When the etch step *Mo + *F → MoF(g) (the Mo is an adatom, and takes F from the terrace) on Mo(110) with 0.9 F/nm² on the terrace (in-plane supercell area: 1.12 nm2) is calculated with r2SCAN+rVV10, the interatomic Mo-F distance in the activated complex (bond made by the reaction) is 2.80 Å, the length of the shortest of 3 scissile Mo-F bonds in the transition-state geometry is 3.04 Å, the length of the longest of 3 scissile Mo-F bonds in the transition-state geometry is 5.39 Å and the lower-bound estimate of the imaginary harmonic frequency at the transition state is 138 cm-1.